Compound  Space group  Case  Theory  Result
Na6CdSn2  C2/m  at 4 GPa  r2SCAN  first-shell Na bond distance (max.) 3.751 Å; volumetric change -15.21 %
Na2AuGaF6  C2/m  -1% biaxial strain in the (100) plane  HSE06  first-shell Na bond distance (max.) 2.445 Å; (100) out-of-plane strain 0.504 %